{"compound": "rhombohedral ordered Sn₀.₇₅Si₀.₂₅", "space_group": "R3m", "method": "PBE", "formation energy [eV/atom]": 0.12}
{"compound": "cubic Sn₃ScAs₄", "space_group": "Pm3̄m", "method": "MACE-MPA-0 (machine-learned potential)", "formation energy [eV/atom]": -0.34}
{"compound": "trigonal AlGa₂SbAs₂", "space_group": "P3m1", "method": "r²SCAN", "formation energy [eV/atom]": -0.36}
{"compound": "trigonal Pb₃C₂Ge", "space_group": "P3m1", "method": "r²SCAN+rVV10+SOC", "remark": "doubtful: it includes the strain energy of another functional's geometry", "formation energy [eV/atom]": 1.15}
{"compound": "CaAg4As2", "space_group": "R-3m", "method": "MACE-MPA-0 (machine-learned potential)", "formation energy [eV/atom]": -0.29}
{"compound": "orthorhombic Hf₂Al₃C₂N₃", "space_group": "Imm2", "method": "r²SCAN", "formation energy [eV/atom]": -1.11}
{"compound": "monoclinic Ni₅Pt", "space_group": "P2/m", "method": "PBE", "formation energy [eV/atom]": -0.02}
{"compound": "rhombohedral AlY₃O₆", "space_group": "R3", "method": "SevenNet-0 (machine-learned potential)", "formation energy [eV/atom]": -3.35}
{"compound": "tetragonal Co₂Y₂O₃S₃", "space_group": "P4̄m2", "method": "PBEsol", "formation energy [eV/atom]": -1.52}
{"compound": "Na2HOI", "space_group": "Pnma", "method": "PBE+D3(BJ)", "remark": "doubtful: it includes the strain energy of another functional's geometry", "formation energy [eV/atom]": -1.41}
{"compound": "Pb2BiTaO6", "space_group": "Pmna", "method": "PBEsol", "formation energy [eV/atom]": -1.71}
{"compound": "cubic CoHfSi", "space_group": "F4̄3m", "method": "PET-OMat-S (machine-learned potential)", "formation energy [eV/atom]": -0.58}
{"compound": "cubic NbP", "space_group": "Fm3̄m", "method": "PBE", "formation energy [eV/atom]": -0.65}
{"compound": "rhombohedral Cu₃KO₂", "space_group": "R3̄m", "method": "PBE", "remark": "doubtful: it includes the strain energy of another functional's geometry", "formation energy [eV/atom]": -0.60}
{"compound": "AuAgAl", "space_group": "R3m", "method": "PET-OMAD-S (machine-learned potential)", "formation energy [eV/atom]": -0.16}
{"compound": "tetragonal ordered Cs₀.₅Rb₀.₅PbI₃", "space_group": "P4/mmm", "method": "r²SCAN", "remark": "doubtful: it includes the strain energy of another functional's geometry", "formation energy [eV/atom]": -1.28}
{"compound": "tetragonal NbSiC₂", "space_group": "P4̄m2", "method": "PBE", "formation energy [eV/atom]": 0.21}
{"compound": "trigonal Sn₂Si₆C₅Ge₃", "space_group": "P3m1", "method": "TPSS", "remark": "doubtful: it includes the strain energy of another functional's geometry", "formation energy [eV/atom]": 0.22}
{"compound": "MnGaTe2I", "space_group": "P2/m", "method": "PBE", "remark": "doubtful: it includes the strain energy of another functional's geometry", "formation energy [eV/atom]": -0.11}
{"compound": "trigonal Al₃Ga₂InN₆", "space_group": "P3m1", "method": "LDA", "remark": "doubtful: it includes the strain energy of another functional's geometry", "formation energy [eV/atom]": -1.06}
{"compound": "Pb2HfSnO6", "space_group": "R3m", "method": "PW91", "formation energy [eV/atom]": -2.08}
{"compound": "monoclinic Fe₂Pd", "space_group": "C2/m", "method": "revTPSS", "remark": "not the ground state; doubtful: it includes the strain energy of another functional's geometry", "formation energy [eV/atom]": 0.12}
{"compound": "tetragonal NbNiNaO₄", "space_group": "P4₃22", "method": "PBE+U", "formation energy [eV/atom]": -2.26}
{"compound": "orthorhombic PtIrSi₂", "space_group": "Pmn2₁", "method": "r²SCAN+SOC", "remark": "doubtful: it includes the strain energy of another functional's geometry", "formation energy [eV/atom]": -0.75}
{"compound": "monoclinic MnCu₂GeO₄", "space_group": "Pc", "method": "PBE+U", "formation energy [eV/atom]": -1.46}
{"compound": "tetragonal NbInAg₂O₅", "space_group": "P4mm", "method": "PBEsol", "remark": "doubtful: it includes the strain energy of another functional's geometry", "formation energy [eV/atom]": -1.20}
{"compound": "tetragonal V₂CaPbO₆", "space_group": "P4/mmm", "method": "PBE", "formation energy [eV/atom]": -2.31}
{"compound": "orthorhombic Sc₂YN₃", "space_group": "Immm", "method": "PET-OMAD-S (machine-learned potential)", "formation energy [eV/atom]": -1.97}
{"compound": "hexagonal Sc₃Hf", "space_group": "P6̄m2", "method": "r²SCAN", "formation energy [eV/atom]": 0.01}
{"compound": "monoclinic ordered Hf₀.₅Zr₀.₅O₂", "space_group": "Cm", "method": "PW91", "remark": "doubtful: it includes the strain energy of another functional's geometry", "formation energy [eV/atom]": -3.47}
{"compound": "Co2NF", "space_group": "P-4m2", "method": "r²SCAN", "remark": "doubtful: it includes the strain energy of another functional's geometry", "formation energy [eV/atom]": -0.43}
{"compound": "Cr3MoAs4", "space_group": "P2/m", "method": "rev-vdW-DF2", "remark": "doubtful: it includes the strain energy of another functional's geometry", "formation energy [eV/atom]": -0.08}